Compound; Symmetry; Method; Average Zn-site bond length (6 nearest neighbors) [angstrom]
monoclinic ZnPtBi₂O₈; P2/m, monoclinic; PBEsol; 2.082
Zn6STe5; C2/m; PBEsol; 2.803
monoclinic Zn₆SSeTe₄; Cm, monoclinic; HSE06; 2.962
monoclinic ZnTiP₂O₈; C2/m, monoclinic; r²SCAN; 2.186
monoclinic Mg₂Al₂ZnS₆; C2/m, monoclinic; r²SCAN; 2.532
Zn3Sn2Se2Te3; C2/m; PBEsol; 2.815
monoclinic zinc tungstate; -; r²SCAN; 2.104
MgZn2Cl6; C2/m; r2SCAN+rVV10; 2.459